{"compound": "the aqueous cleavage of the In-O bond of In(OH)F(H2O)-OIn(OH)2(H2O) (a cluster model of In2O3) by HCl", "system": "3 further explicit waters, etchant at 1 mol/L, its parts already together, a path on which the metal first binds the new group", "method": "PBE0-D3(BJ)/SMD//B3LYP-D4", "remark": "this method missed its lab check; the change with temperature is unreliable; the metal has fewer neighbors than in many solids, so may react far more easily than its film; the metal may hold too few waters; ωB97M-V's barriers on metals are below measured ones; forms with a further bridge, which can be much lower, were left out", "decadic logarithm of the Eyring–Polanyi rate per bond in s⁻¹ at 80 °C with the pre-formed etchant complex at 1 mol dm⁻³": 7.9}
{"compound": "H2O2-induced oxidation in water of the Si–Ge linkage in a SiH2(GeH3)–GeH3 cluster representing SiGe", "system": "no further explicit waters, etchant at 1 mol/L, one-step oxidation", "method": "r2SCAN-D4/SMD//B3LYP-D4", "remark": "this method missed its lab check; the change with temperature is unreliable; another saddle is lower in this method; ωB97M-V's barriers for Ge and SiGe are far above those from measured etch rates", "per-bond log10 TST rate (rate in s⁻¹) for 1 M etchant at T = 80 °C": -11.6}
{"compound": "the aqueous cleavage of the Zr-N bond of Zr(OH)3-NH2 (a cluster model of the oxidised surface of a nitride of Zr) by HCl", "system": "3 further explicit waters, etchant at 1 mol/L, its parts already together, a path on which the metal first binds the new group", "method": "r2SCAN-D4/SMD//B3LYP-D4", "remark": "this method missed its lab check; the metal has fewer neighbors than in many solids, so may react far more easily than its film; the metal may hold too few waters; ωB97M-V's barriers on metals are below measured ones", "decadic logarithm of the Eyring–Polanyi rate per bond in s⁻¹ at 25 °C with the pre-formed etchant complex at 1 mol dm⁻³": 4.0}
{"compound": "Si–Si bond scission by OH⁻ in water for the silicon model cluster Si(SiH3)2(OH)–SiH3", "system": "1 M etchant, no further explicit water, associative path", "method": "LC-ωPBE-D3(BJ)/SMD//B3LYP-D4", "remark": "this method missed its lab check; the change with temperature is unreliable; with so few waters the barrier may be far off", "per-bond log10 TST rate (rate in s⁻¹) for 1 M etchant at T = 80 °C": 3.5}
{"compound": "H3PO4-mediated hydrolytic Ge–Ge scission of GeH(GeH3)(OH)-GeH3, a cluster model for germanium, in water", "system": "extra explicit H2O: 3, etchant: 1 mol/L, pathway: direct, no adduct", "method": "r2SCAN-D4/SMD//B3LYP-D4", "remark": "this method missed its lab check; the change with temperature is unreliable; ωB97M-V's barriers for Ge and SiGe are far above those from measured etch rates", "per-bond log10 TST rate (rate in s⁻¹) for 1 M etchant at T = 80 °C": -9.8, "per-bond log10 TST rate (rate in s⁻¹) for 1 M etchant at T = 160 °C": -7.5}
{"compound": "aqueous F⁻ attack on the Si-H bond of Si(SiH3)F2-H, a cluster model of silicon, in the presence of NH4⁺", "system": "explicit solvation by 3 extra waters, 1 molar etchant in preassociated form, associative channel", "method": "LC-ωPBE-D3(BJ)/SMD//B3LYP-D4", "remark": "this method missed its lab check; the change with temperature is unreliable", "decadic logarithm of the Eyring–Polanyi rate per bond in s⁻¹ at 80 °C with the pre-formed etchant complex at 1 mol dm⁻³": -0.6}
{"compound": "silicon oxidation by aqueous H2O2 in the cluster approximation (Si-Si bond of SiH2(SiH3)-SiH3)", "system": "+1 explicit H2O, [etchant] = 1 M, multi-step oxidation mechanism", "method": "DLPNO-CCSD(T)/CBS//B3LYP-D4 plus ωB97M-V/SMD solvation", "remark": "this method missed its lab check; the change with temperature is unreliable", "per-bond log10 TST rate (rate in s⁻¹) for 1 M etchant at T = 80 °C": -10.6}
{"compound": "Si–O bond cleavage in SiF3-OSiH3 (a cluster model of SiO2) by HF in aqueous solution", "system": "microsolvated with 1 extra H2O, 1 mol·L⁻¹ etchant, associative (via adduct)", "method": "LC-ωPBE-D3(BJ)/SMD//B3LYP-D4", "remark": "this method missed its lab check; the change with temperature is unreliable", "per-bond log10 TST rate (rate in s⁻¹) for 1 M etchant at T = 80 °C": 2.2}
{"compound": "the aqueous cleavage of the Si-N bond of Si(NHSiH3)(NH2)2-NH2 (a cluster model of silicon nitride) by HF2⁻ with NH4⁺", "system": "3 further explicit waters, etchant at 1 mol/L, its parts already together, associative path", "method": "PBE0-D3(BJ)/SMD//B3LYP-D4", "remark": "this method missed its lab check; the change with temperature is unreliable; ωB97M-V's Si-N barriers are far below those from measured etch rates", "decadic logarithm of the Eyring–Polanyi rate per bond in s⁻¹ at 80 °C with the pre-formed etchant complex at 1 mol dm⁻³": 7.7}
{"compound": "the aqueous cleavage of the Si-Si bond of Si(SiH3)(OH)2-SiH3 (a cluster model of silicon) by OH⁻", "system": "4 further explicit waters, etchant at 1 mol/L, associative path", "method": "ωB97M-V/C-PCM//B3LYP-D4", "remark": "this method missed its lab check; the change with temperature is unreliable", "per-bond log10 TST rate (rate in s⁻¹) for 1 M etchant at T = 80 °C": 5.2}
{"compound": "Ti–N bond scission in Ti(OH)3-NH2 (oxidized Ti nitride surface cluster) by aqueous H2O2 with retention of the O–O bond", "system": "extra explicit waters: 3, etchant: 1 M, path: new group binds to the metal first", "method": "ωB97M-V/C-PCM//B3LYP-D4", "remark": "this method missed its lab check; the change with temperature is unreliable; the metal has fewer neighbors than in many solids, so may react far more easily than its film; the metal may hold too few waters; ωB97M-V's barriers on metals are below measured ones", "per-bond log10 TST rate (rate in s⁻¹) for 1 M etchant at T = 80 °C": 7.6}
{"compound": "aqueous cleavage of the Si-H bond of Si-H at a corner of a ten-atom cage cut from silicon and capped with H, as on a (111) face (a cluster model of silicon) by acid hydrolysis with H3O⁺", "system": "extra explicit H2O: 3, etchant: 1 mol/L, pathway: direct, no adduct", "method": "r2SCAN-D4/SMD//B3LYP-D4", "remark": "this method missed its lab check; the change with temperature is unreliable; probably too high, as the hydronium must stay beside the bond", "per-bond log10 TST rate (rate in s⁻¹) for 1 M etchant at T = 80 °C": -13.2, "per-bond log10 TST rate (rate in s⁻¹) for 1 M etchant at T = 160 °C": -10.2}